Calculated properties

Formula	Space group	Method	Result
C16H18O2	P21/c	r2SCAN+rVV10	nearest neighbours (C–H) 1.08 Å; nearest neighbours (C–O) 1.36 Å; nearest neighbours (C–C) 1.39 Å
Hf$_{2}$TaFe$_{3}$	P4/mmm, #123	r2SCAN	shear modulus 79.5 GPa; Young's modulus 207 GPa; Poisson ratio 0.30; density 12.9 g/cm³; hydrostatic bulk modulus 176 GPa; universal anisotropy index 0.39
La$_{4}$PdGe$_{3}$	Pmm2, #25	r2SCAN	nearest neighbours (Ge–Ge) 2.74 Å; nearest neighbours (Pd–Ge) 2.75 Å; nearest neighbours (La–Pd) 3.14 Å; nearest neighbours (La–Ge) 3.15 Å
MnIn2I4	P21/m	r2SCAN+U+rVV10	theoretical least direct gap 2.41 eV; theoretical band gap with spin-orbit coupling 2.31 eV
Ni$_{4}$Rh$_{2}$Pt$_{3}$	C2/m, #12	r2SCAN	sizes of spin moments (with spin-orbit coupling, Ni) 0.98 μB; sizes of spin moments (with spin-orbit coupling, Rh) 0.73 μB; sizes of spin moments (with spin-orbit coupling, Pt) 0.39 μB; net spin moment (with spin-orbit coupling) 6.21 μB per formula unit
SrGa$_{2}$S$_{4}$ (strontium gallium sulfide)	Cccm, #66	r2SCAN shifted to the HSE06 gap	refractive index at long wavelengths 2.19; electronic permittivity 4.81; refractive index at 589 nm 2.27; birefringence at long wavelengths 0.145; birefringence at 589 nm 0.162; Abbe number 22
Ce$_{2}$PuZrN$_{4}$	P2/m, #10	r2SCAN	net moment 0.00 μB per atom
TiNiRhAu	Pmmm, #47	r2SCAN	states at the Fermi level 0.15 per eV per atom